crystal; symmetry; system; theory; remark; CBM effective mass [m_e]
monoclinic As4S2TeSeCl4; Cm, No. 8; -; r2SCAN+D3(BJ); -; 0.56
monoclinic ordered Mg2SeI1.5Br0.5; Cm, No. 8; -; HSE06+D3(BJ); doubtful; 0.37
C5H7N11O6; P-1; at 2 GPa; optB88-vdW; doubtful; 5.65
tetragonal Ta2CaK2O7; I4/mmm, No. 139; -; DFT-r2SCAN; -; 0.46
trigonal ordered Ga0.5Al0.5Te0.125Se0.875; P3m1, No. 156; +1.5% (0001) biaxial strain; r2SCAN+D3(BJ); -; 0.56
Mg2PAs3; Cmc21; -; DFT-HSE06; -; 0.44
PbSnZnSe3; P3m1; -; TASK; -; 0.70
triclinic ordered Mg0.5Cd0.5Te0.375S0.125Se0.5; P1, No. 1; -; DFT-r2SCAN; -; 0.26
beta-NaFeO2-type zinc germanium nitride; -; +2% [001] uniaxial strain; DFT-r2SCAN; -; 0.19
orthorhombic CFN; Imm2, No. 44; at p = 1 GPa; r2SCAN+D3(BJ); -; 0.77
monoclinic SbInO3; Cm, No. 8; -; DFT-PBEsol; doubtful: it relaxed to a cell whose proportions differ from the given one's by over 8%; 0.44
GeTeF6; R-3; at 10 GPa; DFT-HSE06; -; 0.88
orthorhombic Cs3SbO4; Imm2, No. 44; -; DFT-r2SCAN; -; 0.44
Ca3HfTiO7; I4mm; at 4 GPa; DFT-PBEsol; -; 0.63
monoclinic yttria; -; +4.5% biaxial strain parallel to (010), zero out-of-plane strain; DFT-PBEsol; -; 1.09
monoclinic ruthenium(VIII) oxide (RuO4); C2/c, No. 15; -; rev-vdW-DF2; -; 2.44
triclinic C4H4Cl2; P-1, No. 2; at p = 4.5 GPa; PBEsol+D3; -; 0.86
HfZr2Se6; P-31c; -1% biaxial strain in the (0001) plane; GLLB-SC; -; 0.49
tetragonal VCu2NaS4; P-42m, No. 111; +2.4% [110] uniaxial strain; DFT-r2SCAN; -; 2.87
Al6As5Sb; P3m1; -; DFT-PBEsol; -; 0.32
trigonal Mg2BaP2O8; P-3, No. 147; -; DFT-PBEsol; -; 0.50
C6H8Al2O4; P-1; -; HSE06+D3(BJ); -; 0.79
tetragonal yttrium tantalate (YTaO4); I41/a, No. 88; at p = 20 GPa; DFT-PBEsol; -; 1.87
Be4HgTe5; I-4m2; -; DFT-PBEsol; -; 0.61